DFT results

## elementary step CCHCH$_2$CCCH$_2$CH$_2$CO* + O* → CCHCHCCCH$_2$CH$_2$CO* + OH* on Ru(0001)
harmonic transition-state theory on RPBE//rev-vdW-DF2 results
log10 of the forward rate constant in site⁻¹ s⁻¹ at 200 °C and unit coverages: -1.3
log10 of the forward rate constant in site⁻¹ s⁻¹ at 300 °C and unit coverages: 1.2
log10 of the forward rate constant in site⁻¹ s⁻¹ at 400 °C and unit coverages: 3.1
common logarithm of the rate constant of the back reaction in s⁻¹ per site, at 300 °C and unit coverages: 5.0

## the reaction MoF* → Mo* + F* on Mo(110) precovered with 8.9 C per nm², 1.12 nm² cell
harmonic transition-state theory on optB88-vdW//rev-vdW-DF2 results
remark: the same calculation in rev-vdW-DF2 missed its lab check on clean surfaces' barriers; the surface itself rearranges; the layer rearranges into a higher form than its reference, and a lower one may exist; the layer has a lower arrangement that the search missed; the barrier may be too high, as the path starts above the reactants' lowest state; may include a further rebuilding of the surface; the barrier may be too low, as DFT didn't follow the whole path
log10(k$_f$/s⁻¹) at 200 °C: 2.9
log10(k$_f$/s⁻¹) at 300 °C: 4.6
log10(k$_f$/s⁻¹) at 400 °C: 5.7